First-principles data

compound; symmetry; system; theory; result
ZrRu17; P-6m2; far pair; hybrid DFT (HSE06); density of states within about 0.4 eV of the Fermi energy 0.662 states/eV per atom
TiRh2Ni; P4/mmm; neutral Ni-on-Ti antisite, 32-atom cell; hybrid DFT (HSE06); "density of states within about 0.4 eV of the Fermi energy 0.422 states/eV per atom; spin polarization near the Fermi level -23.95 %; M_tot per cell 12.44 μ_B; largest local spin magnetic moment μ_spin 1.278 μ_B"
W2Ru4IrPt; Amm2; -; SCAN+rVV10; density of states within about 0.4 eV of the Fermi energy 0.483 states/eV per atom
Bi4InTe7; P-3m1; -; rVV10; "density of states within about 0.4 eV of the Fermi energy 0.249 states/eV per atom; arithmetic mean of the Voigt and Reuss shear moduli 15.75 GPa; modulus of elasticity (Hill average) 41.07 GPa; elastic stiffness coefficient c11 58.66 GPa; elastic stiffness coefficient c12 23.79 GPa; elastic stiffness coefficient c13 26.66 GPa"
Co8MoNiTa2; P3m1; -; DFT (r2SCAN); "density of states within about 0.4 eV of the Fermi energy 1.075 states/eV per atom; spin polarization near the Fermi level -23.14 %; largest local spin magnetic moment μ_spin 1.803 μ_B"
Au5Cu7; C2/m; neutral O interstitial, 36-atom cell; hybrid DFT (HSE06); density of states within about 0.4 eV of the Fermi energy 0.207 states/eV per atom
Ti2MoBi; P4/mmm; neutral Mo-on-Ti antisite, 32-atom cell; optB86b-vdW; density of states within about 0.4 eV of the Fermi energy 0.796 states/eV per atom
NiPd3; I4/mmm; Co at the Ni position, 1-in-8 replacement; DFT (r2SCAN); "density of states within about 0.4 eV of the Fermi energy 1.134 states/eV per atom; spin polarization near the Fermi level -56.59 %; M_tot per cell 16.16 μ_B; largest local spin magnetic moment μ_spin 2.317 μ_B"
Bi2PdZr6; P31m; neutral Zr-site vacancy (13-fold site), simulation box of 27 atoms; optB88-vdW; density of states within about 0.4 eV of the Fermi energy 0.956 states/eV per atom
FeGaRhZr; F-43m; neutral Fe-site vacancy, simulation box of 32 atoms; DFT (PBEsol); density of states within about 0.4 eV of the Fermi energy 0.468 states/eV per atom
Ge3La2Pd4Si; P-4m2; -; r2SCAN+SOC; density of states within about 0.4 eV of the Fermi energy 0.492 states/eV per atom
Ba3Au9Sn2; C2/m; -; r2SCAN+SOC; density of states within about 0.4 eV of the Fermi energy 0.332 states/eV per atom
S5Se3Sn2TaTi; Pm; -; SOGGA; density of states within about 0.4 eV of the Fermi energy 0.287 states/eV per atom
Ba2Ga3In5; P-4m2; -; DFT (PBEsol); density of states within about 0.4 eV of the Fermi energy 0.295 states/eV per atom
C2Si7Sn3; Cm; -; DFT (r2SCAN); density of states within about 0.4 eV of the Fermi energy 0.232 states/eV per atom
CaCu2O4Sb2Se2; I4/mmm; neutral Cu-on-Sb antisite defect, simulation box of 44 atoms; r2SCAN+D3(BJ); density of states within about 0.4 eV of the Fermi energy 0.369 states/eV per atom
NaCl-type InP; -; Si at the In position, 1-in-16 replacement; optB88-vdW; density of states within about 0.4 eV of the Fermi energy 0.498 states/eV per atom
Pt6In8Si; R-3; -; DFT-LDA; density of states within about 0.4 eV of the Fermi energy 0.268 states/eV per atom
T′-CuLa2O4; I4/mmm; Gd at the La position, 1-in-10 replacement; hybrid DFT (HSE06); "density of states within about 0.4 eV of the Fermi energy 0.000 states/eV per atom; M_tot per cell 4 μ_B; largest local spin magnetic moment μ_spin 6.928 μ_B"
Au2BiNi6SbSn4; P1; -; r2SCAN+rVV10; density of states within about 0.4 eV of the Fermi energy 0.477 states/eV per atom
Hf2P4ScY; P2/m; Sb at the P position (next to 3 Hf, 1 Sc and 2 Y), 1-in-16 replacement; DFT (r2SCAN); density of states within about 0.4 eV of the Fermi energy 0.327 states/eV per atom
GaIr3La4; Pmm2; -; DFT (PBEsol); density of states within about 0.4 eV of the Fermi energy 0.609 states/eV per atom
Ag4InSr2Zn3; P-4m2; neutral Zn-site vacancy (4-fold site), simulation box of 30 atoms; DFT (r2SCAN); density of states within about 0.4 eV of the Fermi energy 0.449 states/eV per atom
Hf6IrSb2; P31m; neutral Hf-site vacancy (13-fold site), simulation box of 27 atoms; DFT (PBEsol); density of states within about 0.4 eV of the Fermi energy 0.781 states/eV per atom